{"formula": "CsLuTe₂", "sg": "P6₃/mmc", "xc": "GGA-PBEsol", "calculated maximum gap around the Fermi energy [eV]": 1.150, "calculated gap between the highest occupied and lowest unoccupied levels [eV]": 1.150}
{"formula": "Mg₄PdAu₂", "sg": "R3̄m", "case": "(0001)-oriented surface, d_slab = 14.6 Å", "xc": "HSE06 hybrid DFT", "remark": "doubtful: it includes the strain energy of another functional's geometry", "surface energy per unit area [J/m²]": 0.82}
{"formula": "Ti₂GeN", "sg": "P6₃/mmc", "case": "Bi_Ti center, x_Bi = 25%", "xc": "SCAN", "DOS near E_F (about ±0.4 eV) [states/eV per atom]": 0.476}
{"formula": "InSn₂", "sg": "I4/mmm", "case": "(001)-oriented surface, d_slab = 14.7 Å", "xc": "WC", "surface energy per unit area [J/m²]": 0.51}